rhombohedral Ni3Be2Si2 in R-3m by DFT (PBEsol) => cell volume per atom 10.4 Å^3/atom